When Sn3FeMn2 (space group Cmmm, orthorhombic) is calculated with DFT (LDA), the formation energy is 0.0 eV/atom. We ran DFT (PBEsol) on AgReF6 (space group R-3, rhombohedral) and found that its formation energy is -1.8 eV/atom. We ran DFT (LDA) on Sn2Cd2Sr (space group P21/m, monoclinic) and found that its formation energy is -0.4 eV/atom. When MgZnSSe (space group R3m) is calculated with SevenNet-0 (machine-learned potential), the formation energy is -1.0 eV/atom. We ran DFT (PBEsol) on ReMnNd2Ge2 (space group P-4m2, tetragonal) and found that its formation energy is -0.4 eV/atom. When Ba4SiCl4 (space group C2/m) is calculated with PET-MAD-S 1.6 (machine-learned potential), the formation energy is -2.1 eV/atom. We ran AM05 on Zr4NiSi4 (space group C2/m) (remark: doubtful: it includes the strain energy of another functional's geometry) and found that its formation energy is -1.0 eV/atom. We ran DFT (PBEsol) on ZrIn2Se3 (space group P21/m, monoclinic) (remark: doubtful: it includes the strain energy of another functional's geometry) and found that its formation energy is -0.8 eV/atom. When Ta2Sr3O3S4 (space group P63, hexagonal) is calculated with hybrid DFT (HSE06), the formation energy is -2.3 eV/atom. We ran AM05 on CsRbK2Cl4 (space group P2/m) and found that its formation energy is -2.1 eV/atom. When PdS2I6 (space group P-1, triclinic) is calculated with r²SCAN+rVV10 (remark: doubtful: it includes the strain energy of another functional's geometry), the formation energy is -0.3 eV/atom. When SrEuAu4Sn4 (space group P4mm) is calculated with SevenNet-l3i5 (machine-learned potential), the formation energy is -0.6 eV/atom. When TiAg2MgSe4 (space group I-4, tetragonal) is calculated with PET-OMat-S (machine-learned potential), the formation energy is -0.7 eV/atom. We ran PET-OMAD-S (machine-learned potential) on GaIn5As4Sb2 (space group P3m1, trigonal) and found that its formation energy is -0.1 eV/atom. When ZnCu2GeS4 (space group Ama2, orthorhombic) is calculated with DFT (r2SCAN), the formation energy is -0.6 eV/atom. When W2Sr3N6 (space group I4/mmm, tetragonal) is calculated with PET-MAD-S 1.6 (machine-learned potential), the formation energy is -1.1 eV/atom. When SrAg2Te2 (space group C2/c) is calculated with hybrid DFT (HSE06), the formation energy is -0.8 eV/atom. We ran DFT (PBEsol) on PbHg2ZnTe4 (space group R3m) and found that its formation energy is -0.1 eV/atom. When GaCa2AgS4 (space group Pmn21, orthorhombic) is calculated with DFT (r2SCAN), the formation energy is -1.4 eV/atom. When Au4CaP2 (space group R-3m, rhombohedral) is calculated with PET-MAD-S 1.6 (machine-learned potential), the formation energy is -0.3 eV/atom. When W2TaB4 (space group Immm, orthorhombic) is calculated with rSCAN, the formation energy is -0.5 eV/atom. When La3Zn2Sn2 (space group Immm) is calculated with DFT (r2SCAN), the formation energy is -0.7 eV/atom. We ran DFT (PBEsol) on Sn4Mg2CN (space group P-3m1, trigonal) and found that its formation energy is 0.4 eV/atom. We ran DFT (PBEsol) on TiWNb2O8 (space group Cmmm, orthorhombic) and found that its formation energy is -2.5 eV/atom. We ran hybrid DFT (HSE06) on Ga4N2PAs (space group P3m1, trigonal) (P3m1-type order, 10% pairs of dissimilar atoms) (remark: doubtful: it includes the strain energy of another functional's geometry) and found that its formation energy is -0.2 eV/atom. When Sn2GaAlPb2H2 (space group P3m1, trigonal) is calculated with DFT (r2SCAN), the formation energy is 0.2 eV/atom. In the lab, AlAsO4 (P3121) shows a formation enthalpy of -1431.1 kJ/mol (298.15 K). When AlAsO4 (space group C2221, orthorhombic) is calculated with DFT (PBEsol), the formation energy is -2.0 eV/atom. When CdTaI4 (space group C2/m, monoclinic) is calculated with rev-vdW-DF2 (remark: doubtful: the cells may be in different spin or electronic states, so their differences needn't come from the stated change), the formation energy is -0.5 eV/atom. We ran MACE-MPA-0 (machine-learned potential) on InNbTaSi (space group P-3m1, trigonal) and found that its formation energy is 0.0 eV/atom. When YCa2SbO6 (space group Fm-3m, cubic) is calculated with SCAN+rVV10, the formation energy is -2.9 eV/atom. When CuLuO2 (space group R-3m, rhombohedral) is calculated with vdW-DF-C09, the formation energy is -2.5 eV/atom. We ran DFT (r2SCAN) on CuAg2SrF8 (space group I-4, tetragonal) and found that its formation energy is -2.1 eV/atom.